{"compound": "PdAuSn2", "space_group": "P-3m1, trigonal", "system": "+1.5% [0001] uniaxial strain", "method": "WC", "density of states within about 0.2 eV of the Fermi level [states/eV per atom]": 0.374, "mean Fermi velocity [10⁵ m/s]": 8.955}